Computed values

gas-phase dissociation dmp⁺ (rearranged) → CH2NMe2⁺ + C2H4, parent molecule: 3-dimethylaminopropyl radical / ωB97M-V//ωB97X-D3(BJ) (remark: not checked against measurements) / dissociation energy at 0 K: 1.17 eV
removal of one neutral CHCl fragment from the free C₂HCl₃⁻ ion to leave CCl₂⁻, parent molecule: trichloroethylene / ωB97M-V//ωB97X-D3(BJ) (remark: not checked against measurements; a ground state's spin is unsure) / dissociation energy at 0 K: 4.59 eV
gas-phase dissociation ZnMe(CH2SiMe3)⁺ → ZnMe⁺ + CH2SiMe3 / ωB97M-V//ωB97X-D3(BJ) (remark: not checked against measurements) / dissociation energy at 0 K: 2.03 eV
loss of I⁺ from gas-phase InClI⁺ leaving neutral InCl / ωB97M-V//ωB97X-D3(BJ) (remark: not checked against measurements) / dissociation energy at 0 K: 3.39 eV